Computed values

DFT-r2SCAN predicts that 193Ir Mössbauer spectroscopy of Ir$_{4}$InSb$_{12}$ [Im$\bar{3}$] has an iridium isomer shift referenced to metallic iridium of -0.55 mm/s. DFT-r2SCAN gives 193Ir Mössbauer spectroscopy of La$_{6}$Ni$_{2}$Ir [P2$_{1}$/c] an iridium isomer shift referenced to metallic iridium of 3.92 mm/s. DFT-r2SCAN gives 193Ir Mössbauer spectroscopy of Ti$_{2}$NiIr [Fmmm] an iridium isomer shift referenced to metallic iridium of 2.13 mm/s. DFT-r2SCAN gives the 193Ir Mössbauer spectrum of VMnIrGa [I-4m2] an iridium isomer shift referenced to metallic iridium of 0.60 mm/s. DFT-r2SCAN gives 193Ir Mössbauer spectroscopy of Ti$_{4}$NiIr [P4/mmm] an iridium isomer shift referenced to metallic iridium of 1.43 mm/s. r2SCAN+rVV10 predicts that 193Ir Mössbauer spectroscopy of Ba$_{2}$IrSi [R3m] has an iridium isomer shift referenced to metallic iridium of 1.19 mm/s. DFT-r2SCAN gives 193Ir Mössbauer spectroscopy of Y$_{2}$IrGe$_{2}$ [C2/m] an iridium isomer shift referenced to metallic iridium of 0.47 mm/s. DFT-r2SCAN predicts that 193Ir Mössbauer spectroscopy of FeAlIrO$_{6}$ [P$\bar{3}$1c] has an iridium isomer shift referenced to metallic iridium of 0.78 mm/s. DFT-r2SCAN predicts that 193Ir Mössbauer spectroscopy of Hf$_{2}$RuIr [Cmcm] has an iridium isomer shift referenced to metallic iridium of 1.82 mm/s. DFT-r2SCAN predicts that the 193Ir Mössbauer spectrum of Ti2Ir [Cmcm] has an iridium isomer shift referenced to metallic iridium of 1.53 mm/s. DFT-r2SCAN predicts that the 193Ir Mössbauer spectrum of YbHfIr2 [P4/mmm] has an iridium isomer shift referenced to metallic iridium of 1.18 mm/s. DFT-r2SCAN gives the 193Ir Mössbauer spectrum of MgRhIr2 [Imm2] an iridium isomer shift referenced to metallic iridium of 0.39 mm/s.